Task: estimate the PBE0-D3(BJ) result for the gas-phase reaction GaCl(NH2)2 → GaCl(NH2) + NH2 (remark: not checked against measurements).
Answer: bond dissociation enthalpy at 298 K 356.7 kJ/mol and reaction entropy at 298 K and 1 bar 163 J/(mol K)